A Zn atom (bonded to 4 O; to 3 O without the defect; 3.47 Å from the defect) at an O vacancy holding one H (charge -1; as H on metal; the missing O was bonded to 1 In, 1 Ga and 2 Zn; nearest metals Zn at 1.9 Å, Zn at 2.1 Å, In at 2.7 Å, Ga at 2.7 Å and Zn at 3.1 Å) in non-crystalline InGaZnO4 was studied in r2SCAN meta-GGA (remark: such values missed their lab check; a learned potential made the glass; metals trap two of the electrons, and in HSE06 such forms are almost never as stable as charge +1), where its zinc-67 quadrupolar coupling C_Q equals 7.4 MHz and its asymmetry parameter η of the electric field gradient tensor equals 0.75.